At the r²SCAN level, Mn2Pd3Au4 (C2/m, No. 12) shows a mean Bader basin volume (Mn) of 11.0 Å³, a mean Bader basin volume (Pd) of 16.2 Å³ and a mean Bader basin volume (Au) of 18.4 Å³.
At the r²SCAN level, La3Al4Ge6 (P-3m1) shows a formation energy of -0.60 eV/atom.
At the r²SCAN level, Y6NS5 (C2/m, No. 12) shows an electrons per atom (filled shells, Y 4d) of 1.9, a band centre from the Fermi level (filled shells, Y 4d) of -3.59 eV, an electrons per atom (filled shells, N 2p) of 4.1, a band centre from the Fermi level (filled shells, N 2p) of -4.08 eV, an electrons per atom (filled shells, S 3p) of 4.6 and a band centre from the Fermi level (filled shells, S 3p) of -5.43 eV.
According to r²SCAN, ScNi2Ge2Si (I4/mmm, No. 139) has an elastic constant (C11) of 227 GPa, an elastic constant (C12) of 42.4 GPa, an elastic constant (C13) of 112 GPa, an elastic constant (C33) of 224 GPa, an elastic constant (C44) of 66.9 GPa and an elastic constant (C66) of 48.7 GPa.
According to r²SCAN, Zr4Mn7Ge6 (Im-3m, No. 229) has a reflectance (450 nm) of 46 %, a reflectance (550 nm) of 46 %, a reflectance (633 nm) of 51 % and a reflectance (650 nm) of 52 %.
According to r²SCAN, the Mössbauer hyperfine parameters of 121Sb in Sc6Sb3AsSe2 (C2/m, No. 12) has a mean isomer shift against InSb of 1.43 mm/s.
At the r²SCAN level, Sc4CSeS2 (P2/m, No. 10) shows a bulk modulus of 109 GPa.
At the r²SCAN level, Ba2Cu2In (Cmmm) shows a plasma frequency of 4.02 eV, a rms Fermi velocity of 5.44 ×10⁵ m/s, a resistivity times mean free path of 17.5 ×10⁻¹⁶ Ω m², a lowest plasma frequency of 3.26 eV, a highest plasma frequency of 4.66 eV and a resistivity times mean free path along best axis of 13.5 ×10⁻¹⁶ Ω m².
According to r²SCAN, YSc3 (Imm2, No. 44) has a permittivity at 633 nm (ε1) of 0.00 and a permittivity at 633 nm (ε2) of 20.
According to r2SCAN+rVV10, C32H28Cl2CuN4 (P-1, No. 2) has a computed least direct gap of 1.73 eV.
At the r²SCAN level, Sr4PtZn3 (Pmm2, No. 25) shows a bulk modulus of 31 GPa.
According to r2SCAN+rVV10, Sr3Pd2Sb4 (C2/m) has a mean Bader basin volume (Sr) of 19.9 Å³, a mean Bader basin volume (Pd) of 22.1 Å³ and a mean Bader basin volume (Sb) of 35.0 Å³.
According to r2SCAN+rVV10, Sb(SeO3)F (P21/m) has a hole mass (along b) of 0.53 m_e, a hole mass (at 4° from [10−1]) of 2.9 m_e and a hole mass (at 17° from [101]) of 5.2 m_e.
According to r²SCAN, Sc4MgCu2Ag (R-3m) has a formation energy of -0.16 eV/atom.
At the r2SCAN+rVV10 level, ZrI4 (C2/c) shows a field gradient Vzz (Zr) of -2.34 ×10²¹ V/m², a field gradient's asymmetry (Zr) of 0.52, a quadrupole coupling size (Zr) of 9.97 MHz and a highest NQR line (Zr) of 2.85 MHz.
According to r2SCAN+rVV10, La6Sn2NF (Fm-3m, No. 225) has a states at Fermi level with spin-orbit coupling of 0.92 per eV per atom.